Simulation summary

Task: estimate the PBEsol result for VCuSe2 (space group P63mc).
Answer: lowest optical phonon frequency at Γ (imaginary shown as negative) 45.93 cm-1

Task: estimate the optB88-vdW result for 3R-ScCuO2.
Answer: lowest optical phonon frequency at Γ (imaginary shown as negative) 122.8 cm-1

Task: estimate the rVV10 result for Hf2TaSe4Te2 (space group P3m1).
Answer: lowest optical phonon frequency at Γ (imaginary shown as negative) 17.96 cm-1

Task: estimate the r²SCAN result for TaNi5 (space group F-43m) (+1.2% uniaxial strain along [111]).
Answer: lowest optical phonon frequency at Γ (imaginary shown as negative) 102.1 cm-1

Q: What does HSE06 give for AuAg3 (space group I4/mmm) (-3% biaxial strain in the (001) plane, other dimensions held)?
A: The lowest optical phonon frequency at Γ (imaginary shown as negative) is 100.8 cm-1.

Q: What does HSE12 give for AgRu7 (space group P4/mmm)?
A: The lowest optical phonon frequency at Γ (imaginary shown as negative) is 72.44 cm-1.

Q: What does PBEsol give for BaTa2O6 (space group P-31m)?
A: The lowest optical phonon frequency at Γ (imaginary shown as negative) is 32.27 cm-1.

Q: What does PBEsol give for GaAl2P3 (space group I-4m2) (-1% biaxial strain in the (001) plane)?
A: The lowest optical phonon frequency at Γ (imaginary shown as negative) is 106.4 cm-1, the lattice thermal conductivity at 300 K, averaged over x, y and z is 39.83 W/m-K, the lattice thermal conductivity perpendicular to the c axis at 300 K is 44.07 W/m-K and the κl,avg (300 K, no isotope scattering) is 40.65 W/m-K.

Q: What does HSE06 give for ScAl2Si (space group I4/mmm)?
A: The lowest optical phonon frequency at Γ (imaginary shown as negative) is 86.94 cm-1.

Q: What does HISS give for SrLa2HfO6 (space group R3)?
A: The lowest optical phonon frequency at Γ (imaginary shown as negative) is 112.1 cm-1.

Q: What does PBEsol give for TaRhPdAg (space group Pmmm)?
A: The lowest optical phonon frequency at Γ (imaginary shown as negative) is 91.89 cm-1.

Task: estimate the PBEsol result for Ir7Cd (space group Fm-3m).
Answer: lowest optical phonon frequency at Γ (imaginary shown as negative) 69.39 cm-1, λep 0.470 and mean free path of electrons at 300 K 5.920 nm